Simulation summary

When Ru$_{3}$NiAl$_{6}$ (space group Amm2) is calculated with MACE-MPA-0 (machine-learned potential), the ΔE$_{f}$ is -0.65 eV atom⁻¹.